First-principles data

the gas-phase dissociative electron attachment e⁻ + Si(OH)(OtBu) → Si(OH) + OtBu⁻ was studied in PBE0-D3(BJ)//ωB97X-D3(BJ) (remark: not checked against measurements), where its thermochemical threshold energy at 0 K equals 2.97 eV.
Within r2SCAN-D4//ωB97X-D3(BJ), Br⁺ fragment ion production via e⁻ + CH₃Br → CH₃ + Br⁺ + 2e⁻ in the gas phase is found to have a thermochemical threshold energy at 0 K of 14.63 eV.
Within r2SCAN-D4//ωB97X-D3(BJ), the gas-phase dissociative ionization e⁻ + WCl5(NCMe) → WCl4(NCMe) + Cl⁺ + 2 e⁻ (NCMe: acetonitrile) (remark: not checked against measurements) is found to have a thermochemical threshold energy at 0 K of 15.80 eV.
the gas-phase dissociative ionization e⁻ + GeCl3(acac) → GeCl3 + acac⁺ (rearranged) + 2 e⁻ (acac: acetylacetonato) was studied in r2SCAN-D4//ωB97X-D3(BJ) (remark: not checked against measurements), where its thermochemical threshold energy at 0 K equals 11.27 eV.
the gas-phase dissociative ionization e⁻ + TiCp(NH2) → TiCp⁺ + NH2 + 2 e⁻ was studied in r2SCAN-D4//ωB97X-D3(BJ) (remark: not checked against measurements), where its thermochemical threshold energy at 0 K equals 9.70 eV.
the gas-phase dissociative electron attachment e⁻ + HfF4(thf) → HfF3(thf)⁻ + F (thf: tetrahydrofuran) was studied in PBE0-D3(BJ)//ωB97X-D3(BJ) (remark: not checked against measurements), where its thermochemical threshold energy at 0 K equals 6.40 eV.
the gas-phase ion-pair formation e⁻ + SnHEt3 → SnHEt2⁻ + C2H5⁺ + e⁻ was studied in r2SCAN-D4//ωB97X-D3(BJ) (remark: not checked against measurements), where its thermochemical threshold energy at 0 K equals 9.11 eV.
Within r2SCAN-D4//ωB97X-D3(BJ), the gas-phase ion-pair formation e⁻ + VO(NH2) → V(NH2)⁺ + O⁻ + e⁻ (remark: not checked against measurements) is found to have a thermochemical threshold energy at 0 K of 11.54 eV.
the gas-phase dissociative ionization e⁻ + tBuF → CH3CF(CH2)CH3 + H⁺ + 2 e⁻ (parent molecule: tert-butyl fluoride) was studied in r2SCAN-D4//ωB97X-D3(BJ), where its thermochemical threshold energy at 0 K equals 17.76 eV.
the gas-phase dissociative ionization e⁻ + SiMe3(NEtMe) → SiMe2(NEtMe)⁺ + CH3 + 2 e⁻ was studied in r2SCAN-D4//ωB97X-D3(BJ) (remark: not checked against measurements), where its thermochemical threshold energy at 0 K equals 8.98 eV.
the Cl-loss channel forming WCl(NH₂)⁻ in DEA to gaseous WCl₂(NH₂) was studied in PBE0-D3(BJ)//ωB97X-D3(BJ) (remark: not checked against measurements), where its thermochemical threshold energy at 0 K equals 3.56 eV.
Within CCSD(T)//ωB97X-D3(BJ), electron-impact dissociative attachment of RhCl(PF₃) gas forming Rh(PF₃) and Cl⁻ (remark: not checked against measurements; a ground state's spin is unsure) is found to have a thermochemical threshold energy at 0 K of -0.39 eV.
Within PBE0-D3(BJ)//ωB97X-D3(BJ), the Cl-loss channel forming SiHF⁻ in DEA to gaseous SiHFCl (remark: not checked against measurements) is found to have a thermochemical threshold energy at 0 K of 2.69 eV.
Within r2SCAN-D4//ωB97X-D3(BJ), the gas-phase electron-impact dissociative ionization e + TaHCl → TaCl⁺ + H + 2e (remark: not checked against measurements; a ground state's spin is unsure) is found to have a thermochemical threshold energy at 0 K of 10.32 eV.
the gas-phase dissociative electron attachment e⁻ + BrF → Br + F⁻ was studied in B2GP-PLYP-D3(BJ)//ωB97X-D3(BJ) (remark: not checked against measurements), where its thermochemical threshold energy at 0 K equals -0.96 eV.
Within ωB97M-V//ωB97X-D3(BJ), the gas-phase dissociative ionization e⁻ + PtO(OH) → Pt(OH) + O⁺ + 2 e⁻ (remark: not checked against measurements) is found to have a thermochemical threshold energy at 0 K of 17.90 eV.
F⁺ fragment ion production via e⁻ + SnFI₃ → SnI₃ + F⁺ + 2e⁻ in the gas phase was studied in CCSD(T)//ωB97X-D3(BJ) (remark: not checked against measurements), where its thermochemical threshold energy at 0 K equals 21.86 eV.
Within B2GP-PLYP-D3(BJ)//ωB97X-D3(BJ), the Cl-loss channel forming PCl₄⁻ in DEA to gaseous PCl₅ (remark: not checked against measurements) is found to have a thermochemical threshold energy at 0 K of -1.38 eV.
Within CCSD(T)//ωB97X-D3(BJ), the dipolar dissociation (DD) channel e⁻ + TeBr(NH₂) → Br⁻ + [Te(NH₂)]⁺ + e⁻ (gas phase) (remark: not checked against measurements; a ground state's spin is unsure) is found to have a thermochemical threshold energy at 0 K of 7.13 eV.
Within B2GP-PLYP-D3(BJ)//ωB97X-D3(BJ), the gas-phase dissociative ionization e⁻ + GaMe(Me-amd) → GaMe + Me-amd⁺ (rearranged) + 2 e⁻ (Me-amd: N,N'-dimethylacetamidinato) (remark: not checked against measurements) is found to have a thermochemical threshold energy at 0 K of 10.54 eV.
the ion-pair process e⁻ + AlH₃(CO) → [AlH₃]⁻ + [CO]⁺ + e⁻ (gas phase) was studied in r2SCAN-D4//ωB97X-D3(BJ) (remark: not checked against measurements), where its thermochemical threshold energy at 0 K equals 13.84 eV.
Within ωB97M-V//ωB97X-D3(BJ), the gas-phase dissociative electron attachment e⁻ + In(allyl)Me → In(allyl) + CH3⁻ (remark: not checked against measurements; a structure keeps a stray imaginary mode) is found to have a thermochemical threshold energy at 0 K of 0.81 eV.
Within ωB97M-V//ωB97X-D3(BJ), the gas-phase dissociative ionization e⁻ + tBuI → CH3CICH3⁺ + CH3 + 2 e⁻ (parent molecule: tert-butyl iodide) is found to have a thermochemical threshold energy at 0 K of 10.78 eV.
Within ωB97M-V//ωB97X-D3(BJ), the gas-phase dissociative ionization e⁻ + CFBrI2 → CFI2⁺ + Br + 2 e⁻ is found to have a thermochemical threshold energy at 0 K of 10.08 eV.